{"formula": "C substituting for Ga near the interface of Al2O3 with the cation-terminated In0.5Ga0.5As(001) surface", "case": "2.9 Å into the In0.5Ga0.5As from interface 1, the upper cation-terminated (001) face of In0.5Ga0.5As against Al2O3", "xc": "r2SCAN", "remark": "one site in one model; one charge is only metastable; includes a wider rearrangement of the stack; the defect moves or rebonds away from this site; the same calculation in HSE06 missed its lab check", "transition level above valence band of In0.5Ga0.5As (+2/+1) [eV]": -0.33, "transition level above valence band of In0.5Ga0.5As (+1/0) [eV]": 0.54, "transition level above valence band of In0.5Ga0.5As (+1/-1) [eV]": 0.61, "transition level above valence band of In0.5Ga0.5As (0/-1) [eV]": 0.69}